Calculations on CsGaBr3 [C2/m] with GGA-PBEsol yield a volume of 38.3 Å³/atom.
Calculations on AsGa2InN2 [#44] (ε_biax = -0.75% in the (001) plane) with r2SCAN meta-GGA yield a lattice constant a of 3.461 Å, a lattice constant b of 3.602 Å, a lattice constant c of 15.29 Å, a density of 6.227 g/cm³, a mean distance to the nearest neighbour of 2.098 Å and a shortest distance from As to its first shell of neighbours of 2.361 Å.
Calculations on WC-type ZrS [P-6m2] (+2% biaxial strain in the (10-10) plane) with HISS (remark: without LO-TO splitting) yield a top optical phonon of 329 cm-1.
Calculations on AsCuGa2Se2 [#119] with evGW0@r2SCAN yield a theoretical band gap of 0.53 eV.